Calculated properties

[PET-OMAD-S (machine-learned potential)] HfRh2Al5 in Cm: polycrystalline shear modulus in the Voigt-Reuss-Hill approximation = 35.09 GPa, Young's modulus E in the Hill approximation = 96.14 GPa, Poisson's ratio νH in the Hill approximation = 0.370, polycrystalline longitudinal elastic wave velocity vl = 4.940 km/s, speed of sound (shear waves, polycrystal) = 2.245 km/s, Debye temperature derived from elastic moduli = 302.3 K